Calculated properties

Q: What does HISS give for a vacancy on the P site near the interface of Al2O3 and In-terminated InP (001) (2.0 Å into the InP from interface 1, the upper cation-terminated (001) face of InP against Al2O3, at a site bonded to 4 In) (remark: one site in one model; includes a wider rearrangement of the stack; the same calculation in HSE06 missed its lab check)?
A: The thermodynamic charge-state transition energy (+3/+1) from the valence band top of InP is 0.14 eV.